DFT results

At the SCAN+rVV10 level, Cs6P2Se5S (space group Cm) (remark: doubtful: it includes the strain energy of another functional's geometry) shows a formation energy referenced to the R3m phases of Cs3PS3 and Cs3PSe3 of 2.149 meV/atom.